formula & system & functional & remark & result \\
\hline
chlorinated rutile TiO$_2$(110) surface with 2.6 terminal and 2.6 bridging Cl atoms per nm² & etch step *TiCl + *O + HF(g) + H2O(g) → *TiCl-F + *O-H + H2O(g) (HF splitting its H-F bond over TiCl and O, with H2O as the proton's relay), periodic surface cell, 1.15 nm² in area & HSE06-D3(BJ)//r²SCAN+rVV10 & not checked against measurements; includes the strain of a crowded layer; other bonds change too; sensitive to the slab's thickness & reaction energy (from the separated reactants to the separated products) -1.18 eV \\
HfAl$_2$O$_5$ in non-crystalline form & reaction Hf-O + NH3 → Hf-NH2 + H-O of one molecule with one Hf-O bond, averaged over 3 representative bonds & r²SCAN on r²SCAN+rVV10 geometries & the same calculation in r2SCAN+rVV10 missed its lab check on reaction energies; a learned potential made the glass; the search is unsure in glasses with a metal; at some sites the attacked bond doesn't fully break & reaction energy (from the free gas and the empty glass, negative if favourable) 2.08 eV \\
reaction Hf(CH3)2(Cp)* → Hf(CH3)2* + (Cp)* on Hf/N-terminated HfN(100) & - & optB88-vdW//rev-vdW-DF2 & this method puts whole depositions too far uphill & reaction energy (each species adsorbed separately) 0.48 eV \\
the reaction cyclo[CH(SiCl2)CHCHCHCH]* → (Cp)* + SiCl2* on Mo/Si-terminated tetragonal MoSi2(110) & - & r²SCAN+rVV10//rev-vdW-DF2 & not checked against measurements & reaction energy (each species adsorbed separately) 0.45 eV \\
the reaction Ir(C2H4)2(acac)* + H* → Ir(C2H4)2* + Hacac* on Ir(211) & Hacac: acetylacetone (enol), acac: acetylacetonate & RPBE//rev-vdW-DF2 & this method puts whole depositions too far uphill & reaction energy (each species adsorbed separately) -1.84 eV \\
borosilicate glass with four B to 15 Si (modelled as Si30B8O72) & reaction Si-O + NH3 → Si-NH2 + H-O of one molecule with one Si-O bond, mean over 3 typical bonds & r²SCAN on r²SCAN+rVV10 geometries & the same calculation in r2SCAN+rVV10 missed its lab check on reaction energies; the glass is a bond-switching model & reaction energy (from the free gas and the empty glass, negative if favourable) 1.15 eV \\
the reaction Ni(C2H5)Cl* + H* → NiCl* + C2H6* on Al-terminated NiAl(100) & - & rev-vdW-DF2 & this method puts whole depositions too far uphill & reaction energy (each species adsorbed separately) 0.47 eV \\
the reaction SiH3Cl* → SiH2Cl* + H* on Si-terminated tetragonal WSi2(112) precovered with 14.5 Si per nm² & 1.24 nm² cell & r²SCAN+rVV10//rev-vdW-DF2 & not checked against measurements; the surface itself rearranges; the layer rearranges into a lower form than its reference; an adsorbed state may be short-lived; the search may have missed a lower arrangement of the layer & reaction energy (each species adsorbed separately) -1.35 eV \\
reaction Cu(CH3CH(CH2)CH3)* + H* → Cu* + CH3CH(CH3)CH3* on Al/Cu-terminated η2-CuAl(001) (axes b < c < a) & - & rev-vdW-DF2 & this method puts whole depositions too far uphill & reaction energy (each species adsorbed separately) 0.04 eV \\
α-quartz SiO$_2$(10$\bar{1}$0) with a vicinal silanol density of 7.6 nm⁻² & etch step (*O)2SiF2 + HF(g) + NH3(g) → (*O)SiF3 + *OH + NH3(g) (HF breaking the Si-O back bond, with NH3 as the proton's relay; once the site has reacted with 1 HF), simulation box with 1.31 nm² in-plane area & HSE06-D3(BJ)//r²SCAN+rVV10 with a ωB97M-V cluster correction & not checked against measurements & reaction energy (from the separated reactants to the separated products) -0.05 eV; reaction energy (from the separated reactants to the adsorbed products, before desorption) -0.56 eV \\
hydroxylated m-HfO$_2$($\bar{1}$11) slab carrying 2.3 terminal OH, 2.3 bridging OH and 2.3 H$_2$O per square nanometre & reaction O-H* + WF6 → O-WF5* + HF (first ligand exchange), simulation box cross-sectional area: 1.31 nm2 & RPBE//r²SCAN+rVV10 & not checked against measurements; other bonds change too & reaction energy (from the separated reactants to the separated products) 0.57 eV \\
Zr$_2$Al$_2$O$_7$ in non-crystalline form & reaction Zr-O + H2 → Zr-H + H-O of one molecule with one Zr-O bond, for one 2.12 Å bond chosen for a low-energy transition state, attacked Zr bonded to 6 O, leaving O bonded to 2 Al and 1 Zr at 108° and 130° to that bond & r²SCAN on r²SCAN+rVV10 geometries & the same calculation in r2SCAN+rVV10 missed its lab check on reaction energies; a learned potential made the glass; other bonds change too; the search is unsure in glasses with a metal; the attacked bond doesn't fully break & reaction energy (from the free gas and the empty glass, negative if favourable) 1.27 eV \\
the reaction N2H4* → NH2NH* + H* on Rh(211) precovered with 1.7 hfac per nm² & 1.78 nm² cell, hfac: hexafluoroacetylacetonate & rev-vdW-DF2 & not checked against measurements; the layer rearranges into a higher form than its reference, and a lower one may exist; the layer has a lower arrangement that the search missed; the search may have missed a lower arrangement of the layer & reaction energy (each species adsorbed separately) 0.14 eV \\
the reaction Al(N(CH3)2)2F* → Al(N(CH3)2)2* + F* on Al/Ru-terminated RuAl(110) & - & RPBE//rev-vdW-DF2 & this method puts whole depositions too far uphill & reaction energy (each species adsorbed separately) 1.25 eV \\
otherwise clean GaAs(111)B-2×2 & reaction C(CH3)3* → H* + CH2C(CH3)2(g) (β-hydride elimination; the group's β H atom goes to the As atom that bore the alkyl) at two atoms of one trimer (As-C(CH3)3 and bare As), 1.66 nm² cell & r²SCAN+rVV10 & not checked against measurements; other bonds change too; the initial surface has a lower form & reaction energy (to the separated products) 1.02 eV; reaction energy (to the adsorbed products, before desorption) 0.69 eV \\
clean rutile-type SnO$_2$(110) & etch step *SnF2 + HF(g) → *SnF2-F + H (on 1 O) (HF splitting its H-F bond; once the site has reacted with 2 HF), simulation box with 1.29 nm² in-plane area & HSE06-D3(BJ)//r²SCAN+rVV10 & not checked against measurements; sensitive to the slab's thickness & reaction energy (from the separated reactants to the product) 0.73 eV \\
reaction Al(CH$_3$CH(CH$_2$)CH$_3$)I* → Al(CH$_3$CH(CH$_2$)CH$_3$)* + I* on Al-terminated D023-ZrAl$_3$(110) & - & optB88-vdW//rev-vdW-DF2 & this method puts whole depositions too far uphill & reaction energy (each species adsorbed separately) -0.02 eV \\
reaction iPr-dad* → CH3CH(CH3)NCHCHNC(CH3)CH3* + H* on Ni/Si-terminated NiSi(010) (axes b < a < c) & iPr-dad: 1,4-diisopropyl-1,4-diazabutadiene & RPBE//rev-vdW-DF2 & not checked against measurements; may include a sideways shift of the top layer, which this method favours & reaction energy (each species adsorbed separately) 0.30 eV \\
the reaction Al(N(CH3)2)F* → Al(N(CH3)2)* + F* on Al-terminated Ni2Al3(10-11) & - & optB88-vdW//rev-vdW-DF2 & this method puts whole depositions too far uphill & reaction energy (each species adsorbed separately) 0.09 eV \\
reaction Ti(C6H6)* → Ti(cyclo[CCHCHCHCHCH])* + H* on Si/Ti-terminated C54-TiSi2(131) (axes a < b < c) & - & rev-vdW-DF2 & this method puts whole depositions too far uphill & reaction energy (each species adsorbed separately) 0.29 eV \\
dissociation of adsorbed SiH$_3$N(C(CH$_3$)(NCH(CH$_3$)$_2$))(CH(CH$_3$)$_2$) into adsorbed iPr-amd and adsorbed SiH$_3$ on Co/Si-terminated CoSi$_2$(110) & iPr-amd: N,N'-diisopropylacetamidinate & RPBE//rev-vdW-DF2 & not checked against measurements; a lower, chelated state may have been missed & reaction energy (each species adsorbed separately) -2.00 eV \\
C$_{96}$H$_{54}$ model of a-C:H at 36 at% H & reaction C-C + HBr → C-Br + H-C of one molecule with one C-C bond, at one 1.58 Å bond picked for a low transition state, with the attacked C bonded to 4 C, and the leaving C to 1 H and 2 C at angles of 110° and 125° to the bond & PBE0-D3(BJ) on r²SCAN+rVV10 geometries & the same calculation in r2SCAN+rVV10 missed its lab check on reaction energies; the glass is a bond-switching model & reaction energy (from the free gas and the empty glass, negative if favourable) 0.21 eV \\
InGaZnO$_4$ in non-crystalline form & reaction In-O + HBr → In-Br + H-O of one molecule with one In-O bond, for one 2.09 Å bond chosen for a low-energy transition state, attacked In bonded to 5 O, leaving O bonded to 1 Zn and 2 In at 93° and 132° to that bond & r²SCAN+rVV10 & this method missed its lab check on reaction energies; a learned potential made the glass; other bonds change too; the search is unsure in glasses with a metal; the molecule falls apart with no barrier; includes a lasting rearrangement of the glass & reaction energy (from the free gas and the empty glass, negative if favourable) -0.39 eV \\
bare Cu(111) facet & reaction SiH2* → SiH* + H* (further dissociation; following SiH4 → SiH3* + H* and then SiH3* → SiH2* + H*; the grafted Si is bonded to three Cu of the surface), slab model with a 0.88 nm² lateral cell & r²SCAN+rVV10 & not checked against measurements & reaction energy -0.03 eV; reaction energy (to the product, at the best site found) -0.16 eV \\